Calculated properties

With r²SCAN, we obtain for orthorhombic SrCaZn2 (Pmc21) an optical dielectric constant (real part, 633 nm) of -9.4 and an imaginary part of the dielectric constant at a wavelength of 633 nm of 7.4.
Calculations on triclinic IrTeSe2 (P1) with r²SCAN yield a DOS at the Fermi level (SOC included) of 0.03 per eV per atom.
Calculations on monoclinic Ba5Pd2Au5 (C2/m) with r²SCAN yield an average Ba Bader charge of 1.28 e, an average Pd Bader charge of -0.74 e and an average Au Bader charge of -0.98 e.
With r2SCAN+U, we obtain for Pb2PtPuO6 (C2/m) a zz component of the Pb electric-field-gradient tensor in its principal axis system of -16.1 ×10²¹ V/m² and an EFG asymmetry (Pb) of 0.29.
Calculations on trigonal CaY2Se3 (P-3m1) with r²SCAN yield a partial DOS of Ca 3d states at E_F per eV and Ca atom of 0.17, a partial DOS of Y 4d states at E_F per eV and Y atom of 0.74 and a partial DOS of Se 4p states at E_F per eV and Se atom of 0.039.
Calculations on orthorhombic PbN2S2 (P212121) with HSE06 yield a calculated band gap E_g of 1.7 eV.
Calculations on trigonal NbCrGaC (P-3m1) with r²SCAN yield an unscreened Drude ħω_p of 2.88 eV, a minimum unscreened plasma energy over polarizations of 1.00 eV, an energy of the lowest-lying plasmon of 18.28 eV, an opaque-surface solar absorptance α_sol of 45 %, a daylight transmittance of a 10 nm film of 20 % and a hyperbolic bandwidth of 0.01 eV.
Calculations on CoNiP (F-43m) with r²SCAN yield an average Co Bader charge of 0.27 e, an average Ni Bader charge of 0.15 e and an average P Bader charge of -0.42 e.